Compound & Symmetry & Case & Method & Work function [eV] \\
\hline
Ir2PdSi2(100) surface & P4/mbm, No. 127 & slab thickness = 10.5 Å & BLYP & 4.41 \\
La8Al2Ge(010) surface & C2/m, No. 12 & slab thickness = 7.8 Å & HSEsol & 3.18 \\
Ag2CuSnSe4(100) surface & I-4, No. 82 & slab thickness = 8.8 Å & r²SCAN+D3(BJ) & 5.24 \\
ZrNiSi2 & Cmcm & (100) surface, 9.2 Å film & SG4 & 4.25 \\
Pt2Cu3Al2(11-20) surface & R3m, No. 160 & slab thickness = 5.5 Å & PBEsol & 4.52 \\
Nb2MnPd(110) surface & P4/mmm, No. 123 & slab thickness = 4.1 Å & HSE06 & 4.33 \\
La3RhSe2(110) surface & I4/mmm, No. 139 & slab thickness = 12.1 Å & BEEF-vdW & 2.90 \\
HfTiAsP(11-20) surface & P-3m1, No. 164 & slab thickness = 5.4 Å & PBEsol & 4.25 \\
La2ZnSi(010) surface & P21/m, No. 11 & slab thickness = 6.2 Å & vdW-DF3-opt1 & 3.09 \\
Au3GeSb(010) surface & P-1, No. 2 & slab thickness = 12.4 Å & HSE06 & 4.70 \\
hexagonal FeGe & P6/mmm & (10-11) surface, 10.6 Å film & PBEsol & 4.83 \\
VGe2 (vanadium digermanide) & P6222, No. 180 & (11-20)-oriented surface, slab thickness = 6.3 Å & r²SCAN & 4.21 \\
TiNb & - & (110)-oriented film, approximately 10 Å thick & r²SCAN & 4.74 \\
Cu2Te (cuprous telluride) & Cmcm, No. 63 & nanosheet, 2 layers thick & vdW-DF3-opt1 & 4.62 \\
HfPo(11-20) surface & P63/mmc, No. 194 & slab thickness = 9.3 Å & r²SCAN+SOC & 3.61 \\
TiNi6Ge6(10-11) surface & P6/mmm, No. 191 & slab thickness = 3.8 Å & r²SCAN & 4.72 \\